Computed values

Task: estimate the r²SCAN+rVV10 result for BiSrS2F [P4/nmm, No. 129].
Answer: net moment 0.00 μB/atom